Simulation summary

crystal; space group; case; experiment; theory; result
CsNaS; P4/nmm; -; -; r²SCAN+rVV10; "density 3.52 g/cm³; energy above competing phases -48 meV/atom; cohesive energy 2.99 eV/atom"
Ti(SeO₃)₂; P3̄; no spin; -; DFT-r2SCAN; "density 3.76 g/cm³; cohesive energy 4.55 eV/atom"
SrMn₄O₈; C2/m; -; -; DFT-r2SCAN; "density 4.05 g/cm³; energy above competing phases 38 meV/atom; cohesive energy 5.13 eV/atom"
Co₄Ni₃; I4/mmm; -; -; DFT-r2SCAN; "density 9.15 g/cm³; energy above competing phases 22 meV/atom; cohesive energy 4.70 eV/atom; states at Fermi level 0.69 per eV per atom"
Sc₂CuSi; P2₁/m; -; -; DFT-r2SCAN; "density 4.17 g/cm³; energy above competing phases 36 meV/atom; cohesive energy 4.73 eV/atom; states at Fermi level 0.61 per eV per atom"
copper(II) hexafluorotitanate; P1̄; -; -; r²SCAN+rVV10; "density 3.90 g/cm³; energy above competing phases -20 meV/atom; cohesive energy 4.80 eV/atom"
Rb₃AgPb₄; Pmmn; -; -; DFT-r2SCAN; "density 5.91 g/cm³; energy above competing phases -10 meV/atom; cohesive energy 2.35 eV/atom"
U₂TcN₂; I4/mmm; -; -; DFT-r2SCAN; "density 13.52 g/cm³; energy above competing phases 42 meV/atom; cohesive energy 6.52 eV/atom; states at Fermi level 0.94 per eV per atom"
Ti₆AlSn; P6̄m2; -; -; r²SCAN+rVV10; "density 5.25 g/cm³; energy above competing phases 19 meV/atom; cohesive energy 4.90 eV/atom; states at Fermi level 0.66 per eV per atom"
Ta₅Nb₂; I4/mmm; -; -; DFT-r2SCAN; "density 14.35 g/cm³; energy above competing phases 6 meV/atom; cohesive energy 7.52 eV/atom; states at Fermi level 1.29 per eV per atom"
SnV₃O₉; Cc; -; -; r²SCAN+U; "density 3.28 g/cm³; energy above competing phases 38 meV/atom"
ZrWSi; Pnma; -; -; DFT-r2SCAN; "density 9.97 g/cm³; energy above competing phases -24 meV/atom; cohesive energy 6.79 eV/atom; states at Fermi level 0.36 per eV per atom"
gamma-magnesium orthogermanate; -; -; density 4.389 g/cm³ (spinel, single crystal, 298 K); DFT-r2SCAN; "density 4.39 g/cm³; energy above competing phases -18 meV/atom; cohesive energy 5.23 eV/atom"
K₂ZnSiTe₄; I4̄2m; -; -; r²SCAN+rVV10; "density 4.54 g/cm³; energy above competing phases -14 meV/atom; cohesive energy 3.02 eV/atom"
InGaS₃; Cmc2₁; -; -; DFT-r2SCAN; "density 4.03 g/cm³; energy above competing phases -8 meV/atom; cohesive energy 3.62 eV/atom"
AgMgInSe₃; Cm; -; -; r²SCAN+rVV10; "density 4.94 g/cm³; energy above competing phases 26 meV/atom; cohesive energy 3.42 eV/atom"